Simulation summary

(101) face of alpha-cristobalite SiO2 carrying 4.9 hydroxyls per square nanometre as single silanols, surface O atom (bonded to Si, and to Hf of the adsorbate; 0.4 Å below the adsorbate-free surface's top heavy atom) beside the adsorbed product of the step O-H* + Hf(NEtMe)4 → O-Hf(NEtMe)3* + HNEtMe, coverage 0.61 per nm² by HSE06 ΔSCF on r²SCAN+rVV10 geometries (remark: its lab check passed, but had no case like this; the product may have lower forms) => O 1s BE (vs. E_vac of the adsorbate-free surface, one-point calibration to experiment) 536.31 eV, XPS chemical shift of O 1s from the substrate component -1.64 eV